HSE06 gives arsenic at the oxygen position in HfO2 (space group Pca21) (on the 4a site with 3 Hf + 1 O neighbours at a mean 2.21 Å) (remark: an unsure finite-size correction; the host's gap may be too narrow; not checked against measurements) a (7+/5+) charge transition level above the VBM of 1.87 eV and a (7+/5+) charge transition level below the CBM of 4.23 eV.

HSE06 gives P on Si's site next to a vacancy of Si in 4H-SiC (space group P63mc) (in its lowest form at each charge) (remark: the spin is unsure; its two charges lie on unlike sites or axes; not checked against measurements) a (0/1-) charge transition level above the VBM of 1.80 eV, a linear pressure coefficient of ε(0/-1) − E_VBM of 5 meV/GPa and a pressure coefficient of E_C − ε(0/-1) of -2 meV/GPa.